{"formula": "GaNiEr3S7", "sg": "No. 173", "xc": "r2SCAN", "ratio of bulk modulus to shear modulus": 1.73, "speed of sound (longitudinal) [km/s]": 4.55, "transverse sound velocity [km/s]": 2.60, "average sound velocity [km/s]": 2.89, "Debye characteristic temperature [K]": 318, "minimum lattice thermal conductivity [W/(m K)]": 0.74}
{"formula": "V4ZnMgO10", "sg": "No. 38", "xc": "r2SCAN+U shifted to the HSE06 gap", "energy at which direct absorption first reaches 1 per micrometre [eV]": 3.69, "calculated blueshift of the absorption onset from the bandgap [eV]": 0.12, "energy at which direct absorption first reaches 10 per micrometre [eV]": 4.13, "absorption coefficient at 589 nm from direct transitions [per μm]": 0.00, "ideal PCE at 0.5 μm absorber thickness (direct transitions only) [%]": 0.6}
{"formula": "C7H5Cl2O2Re", "sg": "P21/m", "xc": "r2SCAN+rVV10", "bulk modulus K [GPa]": 12}
{"formula": "Cu3K2FrAs2", "sg": "No. 166", "xc": "r2SCAN+rVV10", "valence-band hole effective mass within the ab plane [mₑ]": 0.86, "hole effective mass along the c axis [mₑ]": 1.4}
{"formula": "K3AgPb2O6", "sg": "C2/m", "xc": "r2SCAN shifted to the HSE06 gap", "refractive index at 589 nm approximately along c*": 2.09, "refractive index n along [010] at λ = 589 nm": 2.20, "index of refraction at 589 nm along a principal axis tilted 3° from a": 2.21}
{"formula": "SrCa", "sg": "P4/mmm", "xc": "r2SCAN", "Vzz at the Sr nucleus [×10²¹ V/m²]": -0.75, "(Vxx − Vyy)/Vzz at the Sr site": 0.00, "magnitude of e²qQ/h at the Sr site [MHz]": 5.52, "highest Sr NQR frequency [MHz]": 0.921, "Vzz at the Ca nucleus [×10²¹ V/m²]": 0.10, "(Vxx − Vyy)/Vzz at the Ca site": 0.00}
{"formula": "Rb3NaCe3S8", "sg": "R-3m", "xc": "r2SCAN+rVV10", "magnitude of e²qQ/h at the Na site [MHz]": 1.13, "highest Na NQR frequency [MHz]": 0.566, "Vzz at the Ce nucleus [×10²¹ V/m²]": 11.9, "(Vxx − Vyy)/Vzz at the Ce site": 0.20}
{"formula": "KRb2H3", "sg": "No. 71", "xc": "r2SCAN+rVV10", "magnitude of e²qQ/h at the K site [MHz]": 1.01, "highest K NQR frequency [MHz]": 0.550}
{"formula": "CrW8", "sg": "No. 139", "xc": "r2SCAN", "occupation n_5d per W atom": 4.9, "DOS-weighted average of E − EF over occupied W 5d states [eV]": -3.24, "occupation n_3d per Cr atom": 5.1, "DOS-weighted average of E − EF over occupied Cr 3d states [eV]": -2.29}
{"formula": "La4N2Se2S", "sg": "No. 12", "xc": "r2SCAN", "band gap pressure coefficient [meV/GPa]": -59.8, "calculated ∂Eg/∂(ln V) [eV]": 3.39, "calculated direct-gap volume deformation potential aV [eV]": 3.39, "bulk modulus under hydrostatic loading [GPa]": 56.6}
{"formula": "CePbLi2Cl8", "sg": "No. 2", "xc": "r2SCAN+rVV10", "mean atoms-in-molecules (AIM) charge on Li [e]": 0.90, "mean atoms-in-molecules (AIM) charge on Pb [e]": 1.36, "mean atoms-in-molecules (AIM) charge on Ce [e]": 2.21, "mean atoms-in-molecules (AIM) charge on Cl [e]": -0.67}
{"formula": "FeCo5S8", "sg": "No. 216", "xc": "r2SCAN", "E_hull [meV/atom]": 11, "atomization energy per atom [eV per atom]": 4.24, "crystallographic density Dx [g/cm³]": 4.73}